- RaF2 [Fm-3m], (110) surface, 6.7 Å film: DFT-r2SCAN E_vac − E_CBM 0.54 eV